Task: estimate the DD-r2SCAN result for the Sr_Hf defect in monoclinic HfO₂ [P2₁/c] (μ_tot(q = 0) = 0 μB, μ_tot(q = -1) = 1 μB, q = 0 in a metastable atomic configuration) (remark: one charge is never the lowest (negative U); the host also self-traps holes; such values missed their lab check).
Answer: vertical photoionization energy (hole release from charge 0) 5.86 eV